Calculated properties

We ran DFT-r2SCAN on monoclinic GaAlS2Se [Cm] (-1.2% [010] uniaxial strain) and found that its energy relative to the unstrained cell is 1.129 meV/atom and its uniaxial stress, positive in tension is -1.257 GPa.

When triclinic Au2SbAsS4 [P1] ((010) biaxial strain, ε = -3%) is calculated with DFT-PBEsol, the energy relative to the unstrained cell is 4.655 meV/atom and the mean in-plane stress, positive in tension is -1.071 GPa.